Computed values

rhodium thermal ALD on Rh(111), precursor RhH(PF3)4, second reactant NH3, third reactant H2, doses: 10 Pa for 2 s then 100 Pa for 10 s then 100 Pa for 10 s, with 5 s purges by a mean-field microkinetic model on rev-vdW-DF2 (worse than guessing on published processes) (remark: this model missed its lab check; no growth of Rh, with solid Rh2P favoured; that may be false, as this functional puts deposition too far uphill; the precursor alone deposits more if its residues can form a compound; not yet steady; a gap in growth may be false, as a full layer can jam in the model) → net Rh growth per cycle (200 °C) 0.015 atoms/nm²
thermal ALD of RhSi on Si-terminated MnP-type RhSi(011) (axes b < a < c) from Rh(acac)(CO)2, then SiH3N(CH3)2, doses: 10 Pa for 2 s then 100 Pa for 10 s, with 5 s purges, acac: acetylacetonate by a mean-field microkinetic model on r2SCAN+rVV10//rev-vdW-DF2 (worse than guessing on published processes) (remark: this model missed its lab check; growth from the precursor alone may be false; the precursor already loosens a ligand as it lands; the model has no sink for the precursor's carbon, so any that stays limits growth; saturation is unsure, as dense layers rebuild the surface; no growth of RhSi, with solid C favoured; that may be false, as this functional puts deposition too far uphill) → net Rh growth per cycle (100 °C) 0.00 atoms/nm², net Si growth per cycle (100 °C) 0.00 atoms/nm², net Rh growth per cycle (200 °C) 0.00 atoms/nm², net Si growth per cycle (200 °C) 0.00 atoms/nm²